{"formula": "Pt5Ni", "sg": "P4/mmm", "case": "spins alternating (110) planes", "xc": "DFT-HSE06", "remark": "doubtful: it includes the strain energy of another functional's geometry", "energy with respect to the ferromagnetically initialized state [meV per Ni atom]": 198.1}
{"formula": "hexagonal GeNi₆Pt", "sg": "P6̄m2", "case": "spin-paired calculation", "xc": "rMS-RPBEl", "remark": "doubtful: it includes the strain energy of another functional's geometry", "energy with respect to the ferromagnetically initialized state [meV per Ni atom]": 12.97}
{"formula": "monoclinic Au₃Ni₄", "sg": "C2/m", "case": "opposite spins on successive (010) layers", "xc": "TM", "remark": "doubtful: it includes the strain energy of another functional's geometry", "energy with respect to the ferromagnetically initialized state [meV per Ni atom]": 23.37}
{"formula": "PdNi3", "sg": "C2/m", "case": "no spin", "xc": "PBEsol+SOC", "energy with respect to the ferromagnetically initialized state [meV per Ni atom]": 60.29}
{"formula": "tetragonal Ni₃Pt₅", "sg": "P4/mmm", "case": "spin-paired calculation", "xc": "vdW-DF2", "remark": "doubtful: it includes the strain energy of another functional's geometry", "energy with respect to the ferromagnetically initialized state [meV per Ni atom]": 61.54}
{"formula": "tetragonal InNi₈", "sg": "I4/mmm", "case": "opposite spins on successive (001) layers", "xc": "MS-B86bl", "remark": "doubtful: it includes the strain energy of another functional's geometry", "energy with respect to the ferromagnetically initialized state [meV per Ni atom]": 42.06}
{"formula": "Ni5B2", "sg": "Cmmm", "case": "no spin", "xc": "DFT (LDA)", "remark": "doubtful: it includes the strain energy of another functional's geometry", "energy with respect to the ferromagnetically initialized state [meV per Ni atom]": -3.63}
{"formula": "orthorhombic CsNiO₂", "sg": "Cmcm", "case": "spin-paired calculation", "xc": "DFT-PBEsol", "energy with respect to the ferromagnetically initialized state [meV per Ni atom]": 41.89}